First-principles data

When Cl⁻ production by DEA to gas-phase CFCl₂I with CFClI as the neutral fragment is calculated with PBE0-D3(BJ)//ωB97X-D3(BJ) (remark: not checked against measurements), the thermochemical threshold energy at 0 K is -0.47 eV.
We ran PBE0-D3(BJ)//ωB97X-D3(BJ) on the gas-phase dissociative ionization e⁻ + SiCpH3 → SiCpH2⁺ + H + 2 e⁻ (remark: not checked against measurements) and found that its thermochemical threshold energy at 0 K is 9.78 eV.
When the gas-phase dissociative ionization e⁻ + SiCpH2 → SiCpH⁺ + H + 2 e⁻ is calculated with B2GP-PLYP-D3(BJ)//ωB97X-D3(BJ) (remark: not checked against measurements), the thermochemical threshold energy at 0 K is 9.58 eV.
We ran PBE0-D3(BJ)//ωB97X-D3(BJ) on the appearance of Cl⁺ from gaseous IrCl₂ under electron impact (co-products: IrCl + 2 e⁻) (remark: not checked against measurements) and found that its thermochemical threshold energy at 0 K is 16.99 eV.
We ran ωB97M-V//ωB97X-D3(BJ) on electron-impact ion-pair formation from gas-phase GaCl₂(OCH₂CF₃) yielding GaCl₂⁻ and rearranged OCH₂CF₃⁺ (remark: not checked against measurements) and found that its thermochemical threshold energy at 0 K is 8.42 eV.
When the gas-phase dissociative ionization e⁻ + SnMe3(CH2SiMe3) → SnMe3⁺ + CH2SiMe3 + 2 e⁻ is calculated with ωB97M-V//ωB97X-D3(BJ) (remark: not checked against measurements), the thermochemical threshold energy at 0 K is 9.35 eV.
We ran r²SCAN-D4//ωB97X-D3(BJ) on Cl⁻ production by DEA to gas-phase GeCl₂(OH)₂ with GeCl(OH)₂ as the neutral fragment (remark: not checked against measurements) and found that its thermochemical threshold energy at 0 K is 0.31 eV.
When the gas-phase dissociative ionization e⁻ + C2H3Cl → CHClCH⁺ (rearranged) + H + 2 e⁻ (parent molecule: chloroethylene) is calculated with r²SCAN-D4//ωB97X-D3(BJ), the thermochemical threshold energy at 0 K is 12.56 eV.